Simulation summary

- ZnGaInO₄ in P2/m, gallium-on-zinc antisite paired with an indium-site vacancy, Ga and Zn ordered in rows, charge -2, on the In site with 6 O at 2.15 to 2.21 Å, atom: O with 1 Ga at 1.82 Å and 2 In at 2.11 Å, 1.8 Å from the defect: HSE06 ΔSCF on r2SCAN geometries (remark: such values missed their lab check) core-level O 1s binding-energy shift (relative to the same site in the perfect crystal) -0.90 eV, core-level O 1s binding-energy shift (relative to the mean over O's sites in the perfect crystal) -1.13 eV